Within PBEsol, the silver mercury tin telluride Ag₂HgSnTe₄ (space group P-42m) is found to have a G of 12 GPa and an E-modulus of 33 GPa. the manganese aluminum nitride Mn₄AlN₅ (space group R-3m) was studied in r2SCAN, where its G equals 127 GPa and its E-modulus equals 316 GPa. intermetallic RuBe₅ (space group F-43m) was studied in r2SCAN, where its G equals 80 GPa and its E-modulus equals 208 GPa. BaLa6Hf14N21 (space group P-3) was studied in r2SCAN, where its G equals 143 GPa and its E-modulus equals 345 GPa. the cesium yttrium fluoride Cs₃YF₆ (space group Ia-3) was studied in r2SCAN+rVV10, where its G equals 7 GPa and its E-modulus equals 19 GPa. Within r2SCAN, intermetallic W₂NiRu (space group I4/mmm) is found to have a G of 136 GPa and an E-modulus of 355 GPa. Ti2GaAl4Ge (space group C2/m) was studied in r2SCAN, where its G equals 95 GPa and its E-modulus equals 225 GPa. Within r2SCAN+rVV10, the promethium tin oxide Pm₂Sn₂O₇ (space group Fd-3m) is found to have a G of 98 GPa and an E-modulus of 250 GPa. 1T-TiTe₂ (space group P-3m1) was studied in r2SCAN+D4, where its G equals 19 GPa and its E-modulus equals 46 GPa. Within r2SCAN, the manganese hafnium nitride MnHf₂₉N₄₀ (space group Cm) is found to have a G of 127 GPa and an E-modulus of 315 GPa. In2Ti4N3 (space group R-3m) was studied in r2SCAN, where its G equals 97 GPa. Within r2SCAN+U+rVV10, the cobalt oxide Co₅O₈ (space group P-3m1) is found to have a G of 60 GPa and an E-modulus of 153 GPa. BiTa3Te5 (space group Cm) was studied in r2SCAN+D4, where its G equals 22 GPa and its E-modulus equals 56 GPa. Within r2SCAN+rVV10, the barium nickel oxide BaNiO₂ (space group Pnma) is found to have a G of 31 GPa and an E-modulus of 84 GPa. Within r2SCAN+rVV10, B₂SO₆ (space group P2₁/c) is found to have a G of 26 GPa and an E-modulus of 64 GPa. Within r2SCAN+rVV10, Ac₃AgSiSe₇ (space group P6₃) is found to have a G of 28 GPa and an E-modulus of 73 GPa. Within r2SCAN+rVV10, the barium lutetium silver telluride BaLuAgTe₃ (space group Cmcm) is found to have a G of 22 GPa and an E-modulus of 57 GPa. Within r2SCAN, the sodium lanthanum thorium boride NaLa₂Th₂B (space group P-3m1) is found to have a G of 15 GPa and an E-modulus of 36 GPa. the neodymium bismuth oxide NdBiO₃ (space group P4/nmm) was studied in r2SCAN+U, where its G equals 32 GPa and its E-modulus equals 80 GPa. Within r2SCAN+U+rVV10, the magnesium vanadium oxide MgV₃O₆ (space group P1) is found to have a G of 81 GPa and an E-modulus of 206 GPa. Within r2SCAN, Sr2CoScPO3 (space group P4/nmm) is found to have a G of 59 GPa and an E-modulus of 149 GPa. CoNi₄Sb₄Te (space group Cmcm) was studied in r2SCAN, where its G equals 54 GPa and its E-modulus equals 140 GPa. Within r2SCAN, intermetallic LaTi₂₆Tc₂₇ (space group Pm-3m) is found to have a G of 75 GPa and an E-modulus of 201 GPa. the manganese gallium nitride MnGaN₂ (space group I-42d) was studied in r2SCAN, where its G equals 59 GPa and its E-modulus equals 158 GPa. ordered Ga₀.₅Al₁.₅Te₃ (space group P1) was studied in r2SCAN+rVV10, where its G equals 19 GPa and its E-modulus equals 47 GPa. the lithium nickel tin oxide Li₄NiSn₄O₁₂ (space group P2₁) was studied in r2SCAN, where its G equals 64 GPa and its E-modulus equals 159 GPa. intermetallic HfCd (space group P4mm) was studied in r2SCAN, where its G equals 40 GPa and its E-modulus equals 104 GPa. Within r2SCAN, the cobalt nickel germanide Co₂Ni₂Ge (space group R-3m) is found to have a G of 56 GPa and an E-modulus of 152 GPa. Within r2SCAN, BaSrAlTaO₆ (space group P6₃/mmc) is found to have a G of 102 GPa and an E-modulus of 254 GPa. Within r2SCAN, intermetallic Hf₂Ni (space group I4/mcm) is found to have a G of 24 GPa and an E-modulus of 68 GPa. Within r2SCAN, Ba₃Ag(PF₆)₈ (space group F222) is found to have a G of 2 GPa and an E-modulus of 5 GPa. AlTi4N3 (space group P63/mmc) was studied in PBEsol, where its G equals 161 GPa and its E-modulus equals 386 GPa. Experiment gives AlTi4N3 (P63/mmc) a shear modulus of 127 GPa and a Young's modulus of 310 GPa (polycrystal, under 1 vol% TiN).